First-principles data

| compound | space group | functional | remark | energy of formation [eV/atom] |
|---|---|---|---|---|
| Hf3NbS8 | P-3m1 | HSE06 | doubtful: it includes the strain energy of another functional's geometry | -1.5 |
| HfPtCu4 | F-43m | SOGGA11 | - | -0.4 |
| WAlScO₆ | P3̄1c, trigonal | r2SCAN | - | -3.0 |
| Bi₄CaSr₃K₂Rb₂ | Fmm2, orthorhombic | vdW-DF-cx | doubtful: it includes the strain energy of another functional's geometry | -0.7 |
| AlGaAgCuO₄ | I4̄, tetragonal | HSE06 | - | -1.6 |
| KLi2F3 | Immm | BLYP | - | -3.0 |
| LaTeCl | P6₃mc, hexagonal | rev-vdW-DF2 | - | -2.0 |
| Bi2InO4F | C2/m | SevenNet-0 (machine-learned potential) | - | -1.6 |
| Bi₂RbNaS₄ | C2, monoclinic | AM05 | - | -0.8 |
| CuCsF₅ | Immm, orthorhombic | vdW-DF | - | -2.0 |
| Cu2Ga2Se3S | C2 | PBEsol | - | -0.5 |
| Fr2AgScBr2Cl4 | I4/mmm | PET-MAD-S 1.6 (machine-learned potential) | - | -2.0 |
| Ta5Sn | Cmmm | r2SCAN | - | 0.0 |
| Sc₄CSeS₂ | P2/m, monoclinic | HSE06 | doubtful: it includes the strain energy of another functional's geometry | -1.7 |
| AlPt₂MgSr | I4̄m2, tetragonal | SevenNet-0 (machine-learned potential) | - | -0.9 |
| Cd₃Zn₃SeTe₅ | P3m1, trigonal | r2SCAN | - | -0.6 |
| ordered Hf₃Te₀.₅Se₁.₅ | Amm2, orthorhombic | HSE06 | doubtful: it includes the strain energy of another functional's geometry | -1.0 |
| Ru₂Si | Fm3̄m, cubic | LDA | - | -0.1 |
| ordered Mg₀.₂Zn₀.₈Se | I4̄, tetragonal | PBEsol+D3(BJ) | doubtful: it includes the strain energy of another functional's geometry | -0.7 |
| B20 SnRh | - | PET-OMAD-S (machine-learned potential) | - | -0.5 |
| TiZrHfS₆ | Cm, monoclinic | r2SCAN | doubtful: it includes the strain energy of another functional's geometry | -1.7 |
| AlMoTi₂C₂ | P6₃mc, hexagonal | MS1 | - | -0.6 |
| Cd2Sn2AsBiSb2 | C2 | PET-MAD-S 1.6 (machine-learned potential) | - | -0.1 |
| SnZnCuNaSe₄ | I4̄, tetragonal | SOGGA | - | -0.5 |